amorphous ternary oxide containing gallium and zinc in a mole ratio of 2 to 1, O atom (bonded to 2 Ga and 1 Zn at 1.82 to 1.96 Å), non-defective cell, melt-quench realization 6; HSE06 on r2SCAN geometries (remark: such values missed their lab check; a learned potential made the glass); ¹⁷O quadrupole coupling C_Q (eQV_zz/h) 6.10 MHz
a-In–Ga–Zn–O with cation ratio In:Ga:Zn = 5:1:3, O atom (bonded to 4 In at 2.07 to 2.46 Å), non-defective cell, melt-quench realization 5; DFT (r2SCAN) (remark: such values missed their lab check; a learned potential made the glass); ¹⁷O quadrupole coupling C_Q (eQV_zz/h) 1.98 MHz; quadrupolar asymmetry 0.40
amorphous ternary oxide containing gallium and zinc in a mole ratio of 5 to 1, O atom (bonded to 3 Ga; 3.04 Å from the defect) at interstitial H (charge +1; as a hydroxyl; nearest metals Ga at 2.3 Å, Zn at 2.3 Å, Ga at 2.7 Å, Ga at 3.0 Å and Ga at 3.6 Å); HSE06 on r2SCAN geometries (remark: such values missed their lab check; a learned potential made the glass); ¹⁷O quadrupole coupling C_Q (eQV_zz/h) 5.85 MHz
amorphous ternary oxide containing indium and zinc in a mole ratio of 2 to 1, O atom (bonded to 2 In and 2 Zn; 3.91 Å from the defect) at an O vacancy holding two H (charge +2; as one H on metal and a hydroxyl; the missing O was bonded to 4 In; nearest metals In at 2.1 Å, In at 2.3 Å, In at 2.3 Å, In at 2.7 Å and Zn at 3.7 Å); LAK on r2SCAN geometries (remark: such values missed their lab check; a learned potential made the glass); ¹⁷O quadrupole coupling C_Q (eQV_zz/h) 2.19 MHz